DFT results

crystal  symmetry  case  method  average DOS within approximately ±0.2 eV of the Fermi level [states/eV per atom]
rock-salt AlAs  Fm-3m  (001) surface, 10.5 Å film  PBEsol  0.366
hexagonal Al5W (10-10) surface  No. 182  12.8-Å-thick slab  revPBE  0.341
monoclinic PdTa2Se6  No. 12  two-dimensional structure, 2-layer stack  PBE+D3(BJ)  0.155
TaSiC2  -  slab model of the (11-20) surface, ~10 Å thick, indexed on the ordered crystal's axes, outermost Ta replaced by Zr  PBEsol  0.318